First-principles data

| Crystal | Symmetry | Case | Method | Remark | Result |
|---|---|---|---|---|---|
| Y₅Ru₄Ni | P4/mmm | (110) face, t_film = 9.5 Å | GGA-PBEsol | doubtful | density of states within about 0.2 eV of the Fermi level 0.964 states/eV per atom |
| La₂W₃O₁₂ | C2/c | Sc_La, site fraction 1/4 | GGA-PBEsol | - | substitution energy 1.4 eV |
| Ca₂PdZn₇ | C222 | - | r²SCAN | doubtful | density of states within about 0.4 eV of the Fermi level 0.368 states/eV per atom |
| WRh₅ | Amm2 | (010) face, t_film = 5.4 Å | GGA-PBEsol | - | density of states within about 0.2 eV of the Fermi level 1.570 states/eV per atom |
| Mg₅YPt | Cmcm | Ca_Mg (10-fold site), site fraction 1/30 | r²SCAN | - | lattice constant a 4.289 Å; lattice constant b 10.17 Å; lattice constant c 14.33 Å; mean distance from the doped site to its 10 nearest neighbours 3.244 Å; change in volume per atom 1.388 % |
| ordered ZnSe₀.₅Te₀.₅ | P3m1 | Teᵢ×, periodic cell with 36 atoms | HSE | - | largest shift of a host atom 1.504 Å |
| BaSbAs | P2₁/m | Sr_Ba, site fraction 1/8 | HSE | - | density of states within about 0.4 eV of the Fermi level 0.251 states/eV per atom |
| La₅Ag₄Al | P4/mmm | Tl_Al, site fraction 1/4 | HSE | - | substitution energy -0.1 eV |
| Hf3NbCN2 | I4mm | Ti substituting for Hf (4-fold site), 1 in 15 | GGA-PBEsol | - | density of states within about 0.4 eV of the Fermi level 0.423 states/eV per atom |
| Zr₅TiN₆ | P-6 | - | GGA-PBEsol | - | density of states within about 0.4 eV of the Fermi level 0.556 states/eV per atom; energy of mixing from TiN and ZrN in the P-62m structure 25.99 meV/atom |
| CeGaO₃ | Pnma | (001) face, t_film = 5.4 Å | HSE | - | largest spin moment on one atom 0.980 μB |
| InSbSSe₂ | P3m1 | - | HLE17 | - | hole mass (harmonic mean over directions) 0.662 m_e |